Calculated properties

Calculations on trigonal BaCoLa8O26Si6 [P3] with r²SCAN+U, Reuss's bound at 300 K yield a Reuss bulk modulus at 300 K by r2SCAN+U of 116.7 GPa. Calculations on tetragonal GaMoO4 [I4_1md] with r²SCAN+U, Reuss's bound at 300 K yield a Reuss bulk modulus at 300 K by r2SCAN+U of 213.2 GPa.